At the optB88-vdW//rev-vdW-DF2 level, the reaction Ru(chd)* → Ru(cyclo[CH2CHCHCHCHCH])* + H* on Ru(10-15) (chd: 1,3-cyclohexadiene) (remark: the same calculation in rev-vdW-DF2 missed its lab check) shows an E_a from the adsorbed reactant of 0.30 eV.
According to optB88-vdW//rev-vdW-DF2, the reaction Rh(MeCp)(chd)* → Rh(cyclo[CH2CHCHCHCHCH])(MeCp)* + H* on Rh(111) (chd: 1,3-cyclohexadiene) (remark: the same calculation in rev-vdW-DF2 missed its lab check) has an E_a from the adsorbed reactant of 0.74 eV and a transition-state energy relative to the gas-phase reactant of -0.63 eV.